DFT results

transition-state theory with Eckart tunneling on ωB97M-V//ωB97X-D3(BJ) run on gas-phase protolysis TaH3Cp2 + N2H4 → TaH2(NH2NH)Cp2 + H2 (remark: this method missed its lab check on rates; part of the path wasn't followed, so the barrier may be higher) finished: log10 of the rate constant in cm³ molecule⁻¹ s⁻¹ (100 °C, high-pressure limit) = -41.8, log10 of the rate constant in cm³ molecule⁻¹ s⁻¹ (200 °C, high-pressure limit) = -36.0, log10 of the rate constant in cm³ molecule⁻¹ s⁻¹ (300 °C, high-pressure limit) = -32.2, log10 of the rate constant in cm³ molecule⁻¹ s⁻¹ (400 °C, high-pressure limit) = -29.4
HSE06 (partly with r2SCAN force constants) + T-matrix and Boltzmann transport run on C in Fd-3m, Bi on C's site, neutral, 1 unpaired electron, 1e20 defects/cm³ (remark: the same calculation in r2SCAN missed its lab check; leaves out scattering by the defect's spin or reorientation; from a small supercell, whose images affect the defect strongly) finished: mean phonon-defect scattering rate from the mass change alone (4 THz) = 39 ns⁻¹, mean phonon-defect scattering rate from the mass change alone (6 THz) = 1600 ns⁻¹, mean phonon-defect scattering rate from the mass change alone (8 THz) = 200 ns⁻¹, mean phonon-defect scattering rate from the mass change alone (12 THz) = 73 ns⁻¹, mean phonon-defect scattering rate from the mass change alone (16 THz) = 54 ns⁻¹, mean phonon-defect scattering rate from the mass change alone (24 THz) = 75 ns⁻¹
DFT (r2SCAN) run on Ta5N6 in P63/mcm, added In atom, having taken the site of one Ta, which it pushed off finished: Bader charge of In = 1.79 e, magnetic moment of In = 0 μB, relaxation volume = 12.8 Å³, shortest In-N distance = 2.14 Å
hybrid DFT (HSE06) run on HfSiO₄ in I4₁/amd, Ti-on-Hf substitution next to a B-on-Si substitution, charge 0, spin 1/2, about Cs symmetry, nucleus: B with 3 O at 1.40 Å, part of the defect, 2.27 Å from the atom with the most spin (remark: a lower, rearranged state exists) finished: quadrupole coupling eQVzz/h of ¹¹B = 3.46 MHz, field-gradient asymmetry η = 0.12, net spin on the atom (in its Voronoi cell) = -0.003 electrons, net p spin on the atom (in its PAW sphere) = -0.001 electrons